At the r2SCAN+U level, Ba3Ta2MoO9 (space group P-3m1) shows a plasma frequency of 2.60 eV, an RMS Fermi velocity of 5.37 ×10⁵ m/s, a product of resistivity and mean free path of 40.3 ×10⁻¹⁶ Ω m², an ω_p,min of 2.42 eV, a largest intraband plasma frequency of 2.69 eV and a ρλ along the most favorable axis of 38.6 ×10⁻¹⁶ Ω m². At the r2SCAN level, Ag₂Mg₆Ba (space group P4/mmm) shows a plasma frequency of 5.82 eV, an RMS Fermi velocity of 8.22 ×10⁵ m/s, a product of resistivity and mean free path of 12.8 ×10⁻¹⁶ Ω m², an ω_p,min of 4.59 eV, a largest intraband plasma frequency of 6.35 eV and a ρλ along the most favorable axis of 10.7 ×10⁻¹⁶ Ω m². According to r2SCAN, Mg2ZnRuO6 (space group R3) has a plasma frequency of 0.76 eV, an RMS Fermi velocity of 0.91 ×10⁵ m/s, a product of resistivity and mean free path of 82.4 ×10⁻¹⁶ Ω m², an ω_p,min of 0.75 eV, a largest intraband plasma frequency of 0.78 eV and a ρλ along the most favorable axis of 80.6 ×10⁻¹⁶ Ω m². At the r2SCAN level, Zn₄Pt₅Ti (space group P4/mmm) shows a plasma frequency of 5.06 eV, an RMS Fermi velocity of 6.51 ×10⁵ m/s, a product of resistivity and mean free path of 13.6 ×10⁻¹⁶ Ω m², an ω_p,min of 4.85 eV, a largest intraband plasma frequency of 5.17 eV and a ρλ along the most favorable axis of 12.5 ×10⁻¹⁶ Ω m². At the r2SCAN level, Co₅Si₂B (space group I4/mcm) shows a plasma frequency of 2.73 eV, an RMS Fermi velocity of 2.48 ×10⁵ m/s, a product of resistivity and mean free path of 18.5 ×10⁻¹⁶ Ω m², an ω_p,min of 2.06 eV, a largest intraband plasma frequency of 3.73 eV and a ρλ along the most favorable axis of 10.4 ×10⁻¹⁶ Ω m². At the r2SCAN level, Sn₃Fe₂Ti₃ (space group P6̄2m) shows a plasma frequency of 2.30 eV, an RMS Fermi velocity of 3.24 ×10⁵ m/s, a product of resistivity and mean free path of 30.9 ×10⁻¹⁶ Ω m², an ω_p,min of 1.68 eV, a largest intraband plasma frequency of 3.20 eV and a ρλ along the most favorable axis of 16.6 ×10⁻¹⁶ Ω m². At the r2SCAN level, SrRhGa4 (space group Pmma) shows a plasma frequency of 3.94 eV, an RMS Fermi velocity of 6.62 ×10⁵ m/s, a product of resistivity and mean free path of 22.1 ×10⁻¹⁶ Ω m², an ω_p,min of 3.29 eV, a largest intraband plasma frequency of 4.54 eV and a ρλ along the most favorable axis of 17.4 ×10⁻¹⁶ Ω m². According to r2SCAN, ZnPd₂Ba₂ (space group C2/c) has a plasma frequency of 2.77 eV, an RMS Fermi velocity of 3.59 ×10⁵ m/s, a product of resistivity and mean free path of 24.5 ×10⁻¹⁶ Ω m², an ω_p,min of 2.17 eV, a largest intraband plasma frequency of 3.11 eV and a ρλ along the most favorable axis of 19.7 ×10⁻¹⁶ Ω m². At the r2SCAN level, Au₂Mg₉Ca (space group I4₁/amd) shows a plasma frequency of 3.77 eV, an RMS Fermi velocity of 5.13 ×10⁵ m/s, a product of resistivity and mean free path of 19.5 ×10⁻¹⁶ Ω m², an ω_p,min of 2.92 eV, a largest intraband plasma frequency of 4.12 eV and a ρλ along the most favorable axis of 16.7 ×10⁻¹⁶ Ω m². At the r2SCAN level, Pd₃Sc (space group P6₃/mmc) shows a plasma frequency of 3.57 eV, an RMS Fermi velocity of 4.98 ×10⁵ m/s, a product of resistivity and mean free path of 21.6 ×10⁻¹⁶ Ω m², an ω_p,min of 3.40 eV, a largest intraband plasma frequency of 3.89 eV and a ρλ along the most favorable axis of 15.7 ×10⁻¹⁶ Ω m². At the r2SCAN+rVV10 level, Bi₂AsS (space group R3̄m) shows a plasma frequency of 6.72 eV, an RMS Fermi velocity of 9.95 ×10⁵ m/s, a product of resistivity and mean free path of 11.6 ×10⁻¹⁶ Ω m², an ω_p,min of 5.80 eV, a largest intraband plasma frequency of 8.26 eV and a ρλ along the most favorable axis of 8.13 ×10⁻¹⁶ Ω m². According to r2SCAN, Rh₃Fe₂Cr (space group Cmmm) has a plasma frequency of 2.68 eV, an RMS Fermi velocity of 2.25 ×10⁵ m/s, a product of resistivity and mean free path of 18.4 ×10⁻¹⁶ Ω m², an ω_p,min of 2.51 eV, a largest intraband plasma frequency of 2.86 eV and a ρλ along the most favorable axis of 16.5 ×10⁻¹⁶ Ω m².